DFT results

| compound | system | functional | remark | Ez in the film (+z along the out-of-plane polarization) [MV/cm] |
|---|---|---|---|---|
| short-circuited Ru(0001)/Pca2_1-Hf0.5Zr0.5O2(111)/Ru(0001) heterostructure | 6 cation planes thick, ordered alloy, hcp Ru strained to fit the film, abrupt single-domain model, polarization counted from cubic fluorite, with 1/2 O removed and 1/2 N added for each outermost cation at its top interface, polarized toward the top interface | r2SCAN+rVV10 | not checked against measurements | -1.1 |